[DFT (r2SCAN)] Hf2Pd [I4/mmm]: net spin moment = 0.00 μB per atom
[DFT (PBEsol)] Sc2TiIrPt2 [P4mm]: net spin moment = 0.00 μB per atom
[DFT (r2SCAN)] cubic LiTiAl6 [Fm-3m, #225]: net spin moment = 0.00 μB per atom
[DFT (r2SCAN)] orthorhombic ReGa3 [Cmmm, #65]: net spin moment = 0.00 μB per atom
[DFT (r2SCAN)] rhombohedral CaMgNb2O6 [R3, #146]: net spin moment = 0.20 μB per atom
[DFT (r2SCAN)] cubic tantalum phosphide [Fm-3m, #225]: net spin moment = 0.00 μB per atom
[DFT (r2SCAN)] BaAl4Te7 [Pmn21]: net spin moment = 0.00 μB per atom
[DFT (r2SCAN)] trigonal NaZr2S3 [P-3m1, #164]: net spin moment = 0.00 μB per atom
[DFT (r2SCAN)] tetragonal TiNi2ZnAl4 [I4/mmm, #139]: net spin moment = 0.00 μB per atom
[DFT (r2SCAN)] hexagonal Mg2Ti2AlB10 [P6/mmm, #191]: net spin moment = 0.00 μB per atom
[DFT (r2SCAN)] orthorhombic Tm4Pt17Al3 [Pmmm, #47] (remark: 4f moments left out): net spin moment = 0.00 μB per atom
[r2SCAN+rVV10] NaGeAs [R3m]: net spin moment = 0.00 μB per atom
[DFT (r2SCAN)] tetragonal CuAuBe2 [P4/mmm, #123]: net spin moment = 0.00 μB per atom
[DFT (LDA)] rhombohedral Pt2AuBi2Te2 [R3m, #160]: net spin moment = 0.00 μB per atom
[r2SCAN+rVV10] trigonal Cs2BH4 [P3m1, #156]: net spin moment = 0.00 μB per atom
[DFT (r2SCAN)] SrRh4P3 [P4/mmm]: net spin moment = 0.00 μB per atom
[DFT (r2SCAN)] tetragonal CsTiTcAs2 [I-4m2, #119]: net spin moment = 0.00 μB per atom
[hybrid DFT (HSE06)] Mg3TeO6 [R3]: net spin moment = 0.00 μB per atom
[DFT (r2SCAN)] trigonal RbPd3Bi4 [P-3m1, #164]: net spin moment = 0.00 μB per atom
[DFT (r2SCAN)] orthorhombic Nd3TaO7 [C222_1, #20] (remark: 4f moments left out): net spin moment = 0.00 μB per atom
[r2SCAN+rVV10] monoclinic Mg3Ga2As4 [C2, #5]: net spin moment = 0.00 μB per atom
[DFT (PBEsol)] orthorhombic CsGaSBr2 [Pna2_1, #33]: net spin moment = 0.00 μB per atom
[DFT (PBE)] hexagonal HfBe4Zn [P-6m2, #187]: net spin moment = 0.00 μB per atom
[r2SCAN+D4] trigonal antimony triiodide: net spin moment = 0.00 μB per atom
[DFT (r2SCAN)] Cs3CrN3 [C2/m]: net spin moment = 0.00 μB per atom
[r2SCAN+rVV10] BaHg [Pm-3m]: net spin moment = 0.00 μB per atom
[DFT (PBEsol)] tetragonal SrPd2In2 [P4/nmm, #129]: net spin moment = 0.00 μB per atom
[DFT (r2SCAN)] tetragonal HgTh2N2 [I4/mmm, #139]: net spin moment = 0.00 μB per atom
[DFT (r2SCAN)] cubic MgPdPb [F-43m, #216]: net spin moment = 0.00 μB per atom
[DFT (r2SCAN)] monoclinic Zr2I3Cl [Cm, #8]: net spin moment = 0.00 μB per atom
[r2SCAN+rVV10] trigonal K4H [P-3m1, #164]: net spin moment = 0.00 μB per atom
[DFT (r2SCAN)] Cs2PbSe2 [Ibam]: net spin moment = 0.00 μB per atom